DFT results

(101̄0) C14 Nb₂Ni₃Si surface, film thickness 12.5 Å by vdW-DF3-opt2 -> work function φ 4.39 eV
NiScSn, (100) thin film, thickness ≈ 10 Å by HSE06 hybrid DFT -> work function φ 4.32 eV
Sc6RhAs2 (space group P-62m), (10-10) surface, 12.7 Å film by GGA-PBEsol -> work function φ 3.03 eV
Fe2Pt3 (space group Fdd2), (100) surface, 6.9 Å film by GGA-PBEsol -> work function φ 5.31 eV
(100) Ge₃RuSr surface (space group #107), film thickness 13.3 Å by N12 -> work function φ 3.42 eV
(001) Cu₄Si₂Y₃ surface (space group #12), film thickness 7.7 Å by r2SCAN meta-GGA -> work function φ 3.58 eV
(112̄0) Fe₅Pt surface (space group #166), film thickness 3.9 Å by r2SCAN meta-GGA (remark: not the ground state) -> work function φ 4.32 eV
In₄IrRh₂, (101̄1) thin film, roughly 8 angstroms thick, using the ordered phase's crystallographic axes, outermost indium atoms replaced by gallium by r2SCAN meta-GGA -> work function φ 4.31 eV
(100) Pt₂ScZn surface (space group #119), film thickness 3.8 Å by WC (remark: doubtful) -> work function φ 3.58 eV
(112̄0) NSnTi₂ surface (space group #160), film thickness 4.6 Å by DFT-LDA -> work function φ 3.57 eV
(110) Al₄CuNi₅ surface (space group #123), film thickness 6.1 Å by GGA-PBEsol -> work function φ 4.84 eV
IrRhSnZn, (110) thin film, thickness ~9 Å, Pt replacing the outermost Ir atoms by GGA-PBEsol -> work function φ 4.88 eV
FeCo4Ga5 (space group P4/mmm), (110) surface, 8.0 Å film by GGA-PBEsol -> work function φ 4.84 eV
CuPY, (112̄0) thin film, roughly 8 angstroms thick, using the ordered phase's crystallographic axes, outermost copper atoms replaced by cobalt by GGA-PBEsol -> work function φ 3.77 eV
(100) AlCu₂Pt surface (space group #119), film thickness 3.7 Å by r2SCAN meta-GGA -> work function φ 4.60 eV
(101̄0) NiSn₃ surface (space group #176), film thickness 12.2 Å by HSE03 -> work function φ 4.26 eV
(101̄0) AgBa₂ surface (space group #164), film thickness 12.3 Å by TM -> work function φ 2.32 eV
(100) NiRh₃ surface (space group #139), film thickness 3.7 Å by GGA-PBEsol -> work function φ 5.24 eV
(001) CoSn₄ surface (space group #142), film thickness 17.3 Å by BEEF-vdW -> work function φ 4.54 eV
(100) Au₄Ti surface (space group #87), film thickness 6.5 Å by DFT-LDA -> work function φ 5.43 eV
(110) AuSbSr₂ surface (space group #225), film thickness 8.2 Å by GGA-PBEsol -> work function φ 3.27 eV
Nb₂PtS₆ (space group #12), 2D sheet, 1-layer by TM (remark: doubtful) -> work function φ 5.59 eV
(101̄0) magnesium silicide surface (space group #189), film thickness 6.1 Å by HSE06 hybrid DFT -> work function φ 3.97 eV
La6AlTe2 (space group P-62m), (10-10) surface, 14.9 Å film by HISS -> work function φ 2.98 eV
(110) PdTiZn₂ surface (space group #216), film thickness 8.6 Å by optB88-vdW -> work function φ 4.53 eV
(111) Pd₃V surface (space group #221), film thickness 11.1 Å by HSE06 hybrid DFT -> work function φ 4.55 eV
PdScSi, (112̄0) thin film, roughly 11 angstroms thick, using the ordered phase's crystallographic axes, outermost palladium atoms replaced by nickel by GGA-PBEsol -> work function φ 4.18 eV
(100) InNi₃ surface (space group #139), film thickness 3.8 Å by PBEsol+SOC -> work function φ 4.58 eV
(110) La₃Pt₂Si₄ surface (space group #12), film thickness 7.8 Å by HSE06 hybrid DFT -> work function φ 3.50 eV
Al₂NiPd₆, (001) thin film, t_film ≈ 12 Å, surface ∥ parent {110}_tet, Ga replacing the outermost Al by HSE06 hybrid DFT -> work function φ 4.80 eV
Y6AlTe2 (space group P-62m), (10-10) surface, 21.3 Å film by N12 -> work function φ 2.87 eV
(101̄0) B₂Pt₃ surface (space group #167), film thickness 6.8 Å by r²SCAN+SOC -> work function φ 5.33 eV